SiHF2 adsorbed on Mo(111) by rev-vdW-DF2 (remark: this method missed its lab check) => energy of formation from HF(g), SiH₄(g) and H₂(g) -4.55 eV
monoclinic HfO2 (space group P21/c), interstitial H next to interstitial H, in its lowest form at each charge by DFT (r2SCAN) (remark: not checked against measurements) => P_min (q = 0), lowest principal value of the elastic dipole tensor P_ij (P > 0 for expansion) 3.6 eV, middle principal value of the elastic dipole tensor P_ij at q = 0 (positive = expands the crystal) 4.6 eV, maximum eigenvalue of the elastic dipole tensor P_ij for q = 0 (positive = expansive) 7.2 eV
amorphous-phase Hf₂Si₂O₅N₂, reaction Hf-O + HF → Hf-F + H-O of one molecule with one Hf-O bond, at one 2.04 Å bond picked for a low transition state, with the attacked Hf bonded to 2 N and 3 O, and the leaving O to 3 Hf at angles of 100° and 143° to the bond by PBE0-D3(BJ) on r²SCAN+rVV10 geometries (remark: not checked against measurements; a learned potential made the glass; the search is unsure in glasses with a metal) => insertion energy of the intact molecule from the gas phase to a site beside the bond in the empty glass -0.75 eV
cubic diamond (C), Zn at an interstitial site, charge +2, no free-carrier scattering, 1e20 defects/cm³ by r²SCAN + T-matrix and Boltzmann transport (remark: this method missed its lab check on dopants that give free carriers; may not be converged in the phonon mesh) => lattice thermal conductivity at 300 K with a boundary scattering length of 20 nm 53.5 W/(m K), lattice thermal conductivity at 300 K with a boundary scattering length of 100 nm 117 W/(m K), lattice thermal conductivity at 300 K with a boundary scattering length of 1000 nm 181 W/(m K)
4H-SiC (space group P6₃mc, hexagonal), Fe substitutional on Si, 4H polytype, charge -1, spin 5/2, on the hexagonal site of Si, about C3v symmetry, nucleus: Si with 4 C at 1.85 to 1.90 Å, 3.08 Å from the atom with the most spin, mean of 3 alike by DD-PBE0 on HSE06 geometries => atomic spin population (Voronoi partitioning) 0.022 electrons
Hf(OMe)4 adsorbed on bare Ru(0001), coverage 0.99 per nm², intact by rev-vdW-DF2 => min. d(Hf–Ru), adsorbate Hf to surface Ru 2.61 angstrom
amorphous In-Ga-O with In:Ga = 1:5, Ga atom (bonded to 4 O; 3.81 Å from the defect) at an O vacancy (charge 0; the missing O was bonded to 4 Ga; nearest metals Ga at 1.3 Å, Ga at 1.6 Å, Ga at 2.3 Å, Ga at 2.3 Å and Ga at 3.4 Å) by HSE06 on r²SCAN geometries (remark: such values missed their lab check; a learned potential made the glass) => ⁷¹Ga quadrupole coupling C_Q (eQV_zz/h) 23.1 MHz
ZrO2 (space group P42/nmc), interstitial Ta, in the growth that favours it most, with chemical potentials relative to the elements of 0 eV for Ta by r²SCAN with HSE06 band edges (remark: a lower state may be missing; an unsure finite-size correction; not checked against measurements) => E_form at the VBM (q = +4) -10.79 eV
zincblende BN, O-C pair (O_N–C_N), in its lowest form at each charge by hybrid DFT (HSE06) (remark: not checked against measurements) => defect level E(+1/0) − E_v, hydrostatic strain with ΔV/V₀ = -1.5% 0.263 eV, defect level E(+1/0) − E_v, hydrostatic strain with ΔV/V₀ = +1.5% 0.286 eV, ε(+1/0) − E_VBM at -2% (001) biaxial strain, lowest-energy orientation 0.251 eV, ε(+1/0) − E_VBM at +2% (001) biaxial strain, lowest-energy orientation 0.173 eV, Fermi level above E_V at which the stable charge state changes between +1 and 0, for the lowest-energy defect orientation at -1% strain under uniaxial stress along [110] 0.258 eV, Fermi level above E_V at which the stable charge state changes between +1 and 0, for the lowest-energy defect orientation at +1% strain under uniaxial stress along [110] 0.242 eV
gas-phase ion-pair formation e⁻ + ZnH(OEt) → Zn(OEt)⁺ + H⁻ + e⁻ by r²SCAN-D4//ωB97X-D3(BJ) (remark: not checked against measurements) => 0 K thermochemical limit for the reaction 10.93 eV
a free-standing (010) film of 6 cation layers cut from monoclinic (P21/c) Hf0.5Zr0.5O2, Hf and Zr in alternate planes, in-plane lattice relaxed, with areas as cut, bare by r²SCAN+rVV10 (remark: not checked against measurements; the k-mesh can miss a band edge) => ionisation energy on the higher-vacuum-level side 8.31 eV, lower of the two faces' vacuum levels minus the valence band edge energy 8.28 eV, EA (higher-vacuum-level surface) 4.16 eV, electron affinity of the surface with the lower vacuum level 4.13 eV, computed band gap E_g (counting any surface states) 4.15 eV
low-density a-InGaZnO₄ (ρ = 4.75 g/cm³), In atom (bonded to 5 O; 2.72 Å from the defect) at interstitial H (charge -1; as a hydroxyl; nearest metals Zn at 2.3 Å, In at 2.6 Å, In at 2.7 Å, In at 2.8 Å and Ga at 2.9 Å) by LAK on r²SCAN geometries (remark: such values missed their lab check, which had only other elements; a learned potential made the glass; metals trap two of the electrons, and in HSE06 such forms are almost never as stable as charge +1; includes a lasting rearrangement of the glass) => QCC C_Q for In-115 -179 MHz
AlCl(ad) + H(ad) → Al(ad) + HCl(ad) on Al/Co-terminated CoAl(110) by harmonic transition-state theory on RPBE//rev-vdW-DF2 (remark: no saddle was found on the path) => log10 of the forward rate constant in site⁻¹ s⁻¹ at 200 °C and unit coverages -13.3, log10 of the forward rate constant in site⁻¹ s⁻¹ at 300 °C and unit coverages -8.4, log10 of the forward rate constant in site⁻¹ s⁻¹ at 400 °C and unit coverages -5.0
CO₂ bound to the (001) face of β-Mo₂N terminated by both molybdenum and nitrogen by rev-vdW-DF2 => ΔE_ZPE,ads 0 eV, Bader charge on the adsorbate (net) -1.19 e, work-function difference between the surface with and without the adsorbate, one adsorbate per 1.08 nm² 0.56 eV, top harmonic vibrational frequency of the adsorbed species 1216 cm-1
2H-WSe₂, Ta at an interstitial site by DD-RSH-CAM (remark: a lower state may be missing; a further charge may be stable; this method missed its lab check) => highest stable charge state 2 e
amorphous Al₂O₃ with 7.2×10¹⁴ OH/cm², reaction Si3H8 → SiH(SiH3)2* + H*, 1.11 nm² cell by ωB97M-V//r²SCAN+rVV10 (remark: r2SCAN+rVV10 missed its lab check on barriers; a higher saddle may lie on the way; includes a surface proton's move; one patch of a glass that a learned potential made; the slab has a lower form) => activation energy E_a referenced to the adsorbed state 1.61 eV